First-principles data

Ni6Au3Zn2Cu [C2/m] by HISS (remark: doubtful: the cell isn't fully relaxed) -> average volume per atom 13.6 Å³/atom
CaY2S3O [Cm] by vdW-DF2 -> average volume per atom 24.1 Å³/atom
tetragonal Mg-Rh-Cu compound Mg₄RhCu₃ [P4/mmm] by PET-MAD-S 1.6 (machine-learned potential) -> average volume per atom 14.9 Å³/atom
In6PSb5 [P3m1] by DFT (PBEsol) -> average volume per atom 33.0 Å³/atom
trigonal Sn₂PtS₄Se₂ [P3m1] by r2SCAN+rVV10 -> average volume per atom 22.6 Å³/atom
HfTiSe2Te2 [P3m1], -1% biaxial strain in the (0001) plane by rVV10 -> average volume per atom 26.7 Å³/atom
rhombohedral ordered Sn₀.₅Ge₀.₅Se₀.₅Te₀.₅ [R3m], -1.5% biaxial strain in the (0001) plane by BEEF-vdW -> average volume per atom 29.9 Å³/atom
stannite-type Cu₂ZnSiTe₄, +1.2% biaxial strain in the (100) plane by r2SCAN meta-GGA -> average volume per atom 26.9 Å³/atom